First-principles data

Crystal, Symmetry, Case, Theory, Ionization potential [eV]
ordered BaZr0.5Ti0.5O3(2 1 0), "Fm-3m, cubic", "a half layer of Ba2O2 termination above ZrTiO4, from the bulk band edges", HSE06 hybrid DFT, 6.57